{"compound": "Cs₂Na", "space_group": "P6₃/mmc, #194", "method": "r2SCAN+rVV10", "maximum on-site magnetic moment [μ_B]": 0.12, "spontaneous magnetization [T]": 0.00, "abs((N_↑ − N_↓)/(N_↑ + N_↓)) at EF [%]": 40}
{"compound": "Rb₄Sn₂Te₇", "space_group": "C2/c, #15", "method": "HSE06", "computed min. direct gap [eV]": 1.84}
{"compound": "Zn₂Ti₃O₈", "space_group": "P6₃mc, #186", "method": "NEVPT2", "Ni²⁺ ³T_2 absorption band energy [eV]": 0.99, "position of the ³A_2(³F) → ³T_1(³F) band of Ni²⁺ [eV]": 1.68, "E(³T_1(P)) of Ni²⁺ [eV]": 3.30}
{"compound": "Y₆ScZr₃Pt₆", "space_group": "P312, #149", "method": "r²SCAN", "remark": "the magnetic order is undecided", "total magnetic moment per atom [Bohr magnetons per atom]": 0.00}
{"compound": "GeSeS", "space_group": "C2/c, #15", "method": "DD-r2SCANH with spin-orbit coupling", "computed VBM–CBM gap [eV]": 3.33}
{"compound": "Sc₂Rh₃Hg₂", "space_group": "P4/mmm, #123", "method": "r²SCAN", "crystallographic density Dx [g/cm³]": 10.32, "E_coh per atom [eV/atom]": 4.22, "density of states at the Fermi level [per eV per atom]": 0.321}
{"compound": "Cu₂GaAlO₄", "space_group": "C2/c, #15", "method": "HSE06", "enthalpy of formation [eV/atom]": -1.80}
{"compound": "SrO", "space_group": "P21/c", "method": "r²SCAN", "average surface energy of the equilibrium crystal shape [J m-2]": 0.62, "relative area of the most exposed facet family in the Wulff construction [%]": 51, "particle flatness (Wulff model)": 1.88, "elongation of the equilibrium morphology": 1.06, "sphericity of the Wulff shape": 0.81, "formation energy of a 5-nanometer particle [eV/atom]": -2.766}
{"compound": "RbGeOF", "space_group": "Pna2₁, #33", "system": "Ga on the Ge site (GaGe)", "method": "r2SCAN+rVV10, against HSE06's band edges", "donor ionization energy ΔED from the conduction band edge [eV]": 2.53, "acceptor ionization energy ΔEA from the valence band edge [eV]": 2.07, "depth ΔE of the deepest defect level from the closer of Ec and Ev [eV]": 2.07}
{"compound": "wurtzite BP", "system": "interstitial H atom (Hᵢ)", "method": "r2SCAN+rVV10", "remark": "may include the filling of a band", "H–host binding energy for a single guest atom [eV]": -2.45}
{"compound": "ScAl", "space_group": "Pm-3m, #221", "method": "r²SCAN", "enthalpy of formation [eV/atom]": -0.44}
{"compound": "K₃SbS₃", "space_group": "P2₁3, #198", "method": "r2SCAN+rVV10", "total magnetic moment per atom [Bohr magnetons per atom]": 0.00}
{"compound": "Zr13Hg6N8", "space_group": "P-3m1", "system": "(0001) surface", "method": "PBEsol", "surface energy γ [J m-2]": 0.89}
{"compound": "RbSiF5", "space_group": "C2", "system": "(001) surface", "method": "r2SCAN+rVV10", "surface energy γ [J m-2]": 0.04}
{"compound": "Nd₂ZnO₄", "space_group": "P4₂/ncm, #138", "method": "r²SCAN", "cell volume per atom [Å^3/atom]": 13.5}
{"compound": "K₃GdSc₂O₆", "space_group": "C2/m, #12", "method": "an estimate of Ce³⁺'s light (r2SCAN+U ΔSCF and a learned potential's force constants)", "estimated Stokes shift for trivalent cerium [eV]": 0.28, "predicted full width at half maximum of each of the two Ce³⁺ emission sub-bands at room temperature [meV]": 231}
{"compound": "CdBeS₂", "space_group": "Pna2₁, #33", "system": "(010)-oriented surface", "method": "r2SCAN+rVV10", "surface energy γ [J m-2]": 0.62}
{"compound": "Mg₃ZnTe₄", "space_group": "P-43m, #215", "method": "r²SCAN", "total magnetic moment per atom [Bohr magnetons per atom]": 0.00}
{"compound": "Al₄As₂S₃", "space_group": "Cmc2₁, #36", "system": "(310)-oriented surface", "method": "r2SCAN+rVV10", "remark": "perhaps lowered by a distortion", "surface energy γ [J m-2]": 0.72}
{"compound": "KZn₁₅S₁₅Cl", "space_group": "Pm, #6", "method": "r2SCANh", "computed min. direct gap [eV]": 3.20, "crystallographic density Dx [g/cm³]": 3.87, "formation energy ΔEcp relative to the most competing phases [meV per atom]": 74}
{"compound": "MgRhGa₂", "space_group": "Cmcm, #63", "system": "(110)-oriented surface", "method": "r²SCAN", "surface energy γ [J m-2]": 1.21}
{"compound": "Hf₅H₄S₂", "space_group": "I4/mmm, #139", "method": "HSE06", "computed VBM–CBM gap [eV]": 0.00}
{"compound": "Ag5CuV2O8", "space_group": "P1", "method": "HSE06", "computed VBM–CBM gap [eV]": 1.90}
{"compound": "GaVO₄", "space_group": "I-4, #82", "method": "r²SCAN", "crystallographic density Dx [g/cm³]": 2.63, "E_coh per atom [eV/atom]": 5.44}